With DFT-r2SCAN, we obtain for the 36 Zn atoms in amorphous mixed oxide of indium, gallium and zinc in the atomic proportions 2:1:3 (defect-free, quenched sample 3) (remark: not checked against measurements; a learned potential made the glass) a mean Zn 1s core-level binding-energy shift in the initial-state approximation for the 31 sites bonded to 4 O, with respect to the mean of all Zn sites of -0.02 eV.